DFT results

Task: estimate the PBEsol result for HfScZn₄ (P4/mmm, tetragonal).
Answer: formation enthalpy -0.21 eV per atom

Q: What does r2SCAN give for B3 BeTe?
A: The average volume per atom is 22.7 Å³/atom.

Q: What does PET-OMat-S (machine-learned potential) give for AgInSn2 (P4/mmm) (+6.75% shear strain between [100] and [001]) (remark: without LO-TO splitting)?
A: The highest optical phonon frequency at Γ is 115 cm⁻¹.

Q: What does r2SCAN+SOC give for AlAsIn₃Sb₃ (Pmm2, orthorhombic)?
A: The formation enthalpy is -0.28 eV per atom.

Task: estimate the r2SCAN result for Ga₂HgLaPd (F222, orthorhombic).
Answer: DOS near EF (about ±0.4 eV) 0.567 states/eV per atom and highest Gamma-point phonon wavenumber of the calculated cell 216.9 cm⁻¹

Task: estimate the BEEF-vdW result for Re₃S₆Te₂Ti (P3m1, trigonal).
Answer: DOS near EF (about ±0.4 eV) 0.704 states/eV per atom and largest single-site spin moment (m_max) 0.000 Bohr magnetons

Task: estimate the PET-OMat-S+D3(BJ) (machine-learned potential) result for AlBr₂I (P-1, triclinic) (at 6 GPa).
Answer: softest optical mode frequency at q = 0 (negative if unstable) 61.99 cm⁻¹

Q: What does vdW-DF give for Nb₂ReS₈Zr (P3m1, trigonal) (+1.6% biaxial strain in the (0001) plane, other dimensions held) (remark: doubtful: a missing or small moment may come from starting with too little spin, or none)?
A: The largest single-site spin moment (m_max) is 0.006 Bohr magnetons.